DFT results

rSCAN predicts that ThCr2Si2-type Co2SrSi2 (remark: doubtful: it includes the strain energy of another functional's geometry) has a ΔEf of -0.45 eV/atom.
DFT-LDA gives AgCu2ScY2O6 (C2) (remark: doubtful: it includes the strain energy of another functional's geometry) a ΔEf of -2.61 eV/atom.
MACE-MPA-0 (machine-learned potential) predicts that TaScN2 (P63/mmc) has a ΔEf of -1.71 eV/atom.
DFT-LDA gives Sn2Ni5Pt (I4/mmm) a ΔEf of -0.27 eV/atom.
DFT-LDA predicts that SnInNi6 (P-6m2) has a ΔEf of -0.19 eV/atom.
DFT-LDA predicts that InLaSiGe (P3m1) has a ΔEf of -0.47 eV/atom.
BLYP predicts that Ta2Hf2CN3 (P4mm) has a ΔEf of -1.19 eV/atom.
r2SCAN meta-GGA gives CaHf2Pt2 (I4/mmm) a ΔEf of -0.95 eV/atom.